First-principles data

a-SiO2 (4.1 OH/nm²), Hf atom (in C8H20HfN2; bonded to 2 N, and to 2 O of the surface) of the adsorbed product of the step O-H* + O-Hf(NEt2)3* → (O)2Hf(NEt2)2* + HNEt2 (earlier: Hf(NEt2)4 binds at O-H and loses NEt2 as HNEt2), adsorbate coverage of 0.69 per nm² by r2SCAN+rVV10 (remark: one small patch, and a learned potential made the glass; the surface is metastable, as it has a lower form; the product may have lower forms) → minimum Hf–N bond length 2.00 Å, Hf-N bond length (max) 2.01 Å, distance from Hf to the nearest surface O atom 1.96 Å, longest Hf–O bond length to the surface 1.98 Å, height above the topmost non-hydrogen atom of the adsorbate-free surface 0.7 Å
amorphous In-Ga-Zn-O (In:Ga:Zn = 1:2:1), Zn atom (neighbours O at 1.87, 1.91 and 2.01 Å; nearest metal Ga at 3.11 Å; 2.41 Å from the defect) at an O vacancy (charge +1; the missing O was bonded to 1 In, 2 Ga and 1 Zn; nearest metals Ga at 1.8 Å, In at 2.4 Å, Ga at 2.4 Å, Zn at 2.4 Å and Ga at 3.5 Å) by HSE06 on r2SCAN geometries (remark: a learned potential made the glass; this form is never the stable one in HSE06) → s-orbital spin population in the atom's PAW sphere 0.003 electrons, spin-up minus spin-down p occupancy of the atom's PAW sphere 0.006 electrons, d-orbital spin population in the atom's PAW sphere 0.005 electrons
F atom elimination from MoOF4 upon gas-phase electron capture to leave the MoOF3⁻ anion by r2SCAN-D4//ωB97X-D3(BJ) (remark: not checked against measurements) → thermodynamic threshold (T = 0 K) 2.64 eV
the reaction SiH3N(CH3)2* → N(CH3)2* + SiH3* on Si-terminated tetragonal MoSi2(112) precovered with 12.1 O per nm², 1.24 nm² cell by harmonic transition-state theory on rev-vdW-DF2 (remark: this method missed its lab check on clean surfaces' barriers; the layer has a lower arrangement that the search missed; the surface itself rearranges; may include a further rebuilding of the surface; any barrier to entering the layer is left out; may be too fast, as any rise to the separated fragments isn't counted) → log10 of the reactive uptake coefficient at 300 °C, excluding site blocking by the layer -5.4
gas-phase reaction [Zn(NMe2)2]2 → 2 Zn(NMe2)2 by a collision-limit estimate on ωB97M-V//PBE0-D3(BJ) (remark: not checked against measurements) → maximum possible log10 k∞ at 200 °C, k∞ in s⁻¹ 2.3, maximum possible log10 k∞ at 300 °C, k∞ in s⁻¹ 5.2, maximum possible log10 k∞ at 400 °C, k∞ in s⁻¹ 7.2
gaseous TaH4⁻, triplet, anion of: tantalum tetrahydride by ωB97X-D3(BJ) → Ta Hirshfeld charge -0.02 e, Hirshfeld charge q(H) per atom -0.25 e, spin population (Hirshfeld) of the tantalum atom 1.85, Hirshfeld ρs per H atom 0.04
aqueous Ge(OH)F2-OGe(OH)3 + HF reaction (Ge–O cleavage, GeO2 cluster model), associative pathway, 3 additional explicit waters, etchant concentration 1 mol/L by ωB97M-V/SMD//B3LYP-D4 (remark: this method missed its lab check) → electronic energy of the adduct (third intermediate) referenced to the infinitely separated reactants -88.5 kJ/mol, electronic energy of the fourth transition state (hydrogen transfer) relative to the isolated reactants -76.4 kJ/mol, ΔEel for separated reactants → Int4 (adduct) -77.0 kJ/mol, relative electronic energy of the Ge–O bond-breaking transition state TS5 (separated reactants as zero) -66.7 kJ/mol, electronic energy change from the isolated reactants to the product complex -89.0 kJ/mol
the reaction CHC(CH)O* + O* → CHC(C)O* + OH* on Ru(10-15) by optB88-vdW//rev-vdW-DF2 (remark: not checked against measurements) → ΔrE for separately adsorbed species 0.20 eV
Si (silicon) (space group Fd-3m, cubic), ordered alloy with Be substituting for 1 of 16 Si atoms, neutral Si15Be supercell, space group F-43m, (111)[11-2] shear, all other stress components relaxed by r2SCAN meta-GGA → shear-induced dilatation at 1.4% shear strain 0.0 %, shear-induced dilatation at 3.5% shear strain 0.0 %, shear-induced dilatation at 7% shear strain -0.1 %, shear-induced dilatation at 10.5% shear strain -0.3 %, shear-induced dilatation at 14% shear strain -0.6 %, shear-induced dilatation at 17.5% shear strain -0.9 %
F-for-O substitution in the TiN(001)/a-HfO2/TiN(001) stack, distance to the outermost electrode plane 2.0 Å, interface 1, neighbours: 2 Hf, 1 Ti, sheet density 8.6×10¹³ cm⁻² by GGA-PBEsol (remark: one site in one model) → Bader electrons gained by the electrode from the defect 0.43, net atomic charge of F from Bader analysis -0.78 e
amorphous silicon oxycarbide with 9% C and no H (modelled as Si42C10O64), reaction Si-C + H2 → Si-H + H-C of one molecule with one Si-C bond, at one 1.98 Å bond picked for a low transition state and for a low product, with the attacked Si bonded to 3 O and 1 C, and the leaving C to 4 Si at angles of 108°, 108° and 120° to the bond by transition-state theory on r2SCAN+rVV10 (remark: not checked against measurements; the glass is a bond-switching model; other bonds change too; no tunnelling or back reaction) → log₁₀(k0/s⁻¹) at 900 °C, with the zero-point term absorbed into the prefactor k0 9.7
an isolated pair of neutral Cl and Bi atoms, lowest electronic state found, positive if the Bi end is positive by scalar-relativistic r2SCAN → dipole moment μ at an interatomic distance of 1.3 Å -2.15 D, dipole moment μ at an interatomic distance of 1.4 Å -2.25 D, dipole moment μ at an interatomic distance of 1.5 Å -2.11 D, dipole moment μ at an interatomic distance of 1.6 Å -1.79 D, dipole moment μ at an interatomic distance of 1.8 Å -0.84 D, dipole moment μ at an interatomic distance of 2 Å 0.30 D
CCO* → CO* + C* on Pt(111) by optB88-vdW//rev-vdW-DF2 (remark: the same calculation in rev-vdW-DF2 missed its lab check) → reaction barrier measured from the adsorbed reactant 0.90 eV
the gas-phase reaction CH3CH(CH3)NCCH2 → CH3CHCH2 + CH2CNH by ωB97M(2)//ωB97M-V (remark: the same calculation in ωB97M-V missed its lab check on main-group barriers) → Eyring activation enthalpy at 298 K (single step) 280.2 kJ/mol
gallium zinc oxide (amorphous, 1 Ga per 2 Zn), Zn atom (neighbours O at 1.90, 1.91, 1.92 and 2.43 Å; nearest metal Ga at 2.96 Å; 4.39 Å from the defect) at an O vacancy (charge +1; the missing O was bonded to 3 Ga; nearest metals Ga at 1.6 Å, Ga at 1.9 Å, Ga at 2.4 Å, Zn at 3.5 Å and Zn at 3.7 Å) by LAK on r2SCAN geometries (remark: a learned potential made the glass; this form is never the stable one in HSE06) → s-orbital spin population in the atom's PAW sphere 0.002 electrons, spin-up minus spin-down p occupancy of the atom's PAW sphere 0.003 electrons, d-orbital spin population in the atom's PAW sphere 0.002 electrons
(111) surface of germanium with every outermost atom terminated by a single hydrogen atom, etch step (*Ge)3GeH + H2(g) → (*Ge)2GeH2 + *GeH (H2 breaking the Ge-Ge back bond), 1.25 nm² supercell by HSE06-D3(BJ)//r2SCAN+rVV10 (remark: r2SCAN+rVV10 missed its lab check on barriers) → ΔE‡ relative to the adsorbed reactants 2.79 eV, barrier height relative to the separated reactants 2.74 eV, reverse barrier height 1.70 eV